Simulation summary

At the r2SCAN meta-GGA level, Ba<sub>2</sub>InRuO<sub>6</sub>(0001) [P-3m1, #164] (terminated by half a plane of In, with 3 O beneath) shows a perpendicular relaxation of the outermost indium atoms away from the slab's central plane of -0.03 Å.
At the r2SCAN meta-GGA level, Sc<sub>2</sub>Mg<sub>2</sub>CuAu<sub>2</sub>Zn(0 0 1) [P-4m2, #115] (terminated by half a plane of AuZn, with ScMg beneath) shows a perpendicular relaxation of the outermost gold atoms away from the slab's central plane of -0.18 Å and a perpendicular relaxation of the outermost zinc atoms away from the slab's central plane of 0.03 Å.